DFT results

Task: estimate the r²SCAN result for a Se–O defect pair (Se<sub>Si</sub>–O<sub>i</sub>) in silicon-I (charge +2, Cs symmetry, local vibrational mode: the highest of 2, an asymmetric Si-O-Si stretch).
Answer: ν<sub>harm</sub> 1125 1/cm, harmonic frequency calculated in the 64-atom host supercell with one k-point 1138 1/cm, harmonic LVM frequency with the defect's ¹⁶O replaced by ¹⁸O 1074 1/cm and harmonic wavenumber for ²⁸Si → ³⁰Si substitution at a site 1.59 Å from the O atom of the defect 1119 1/cm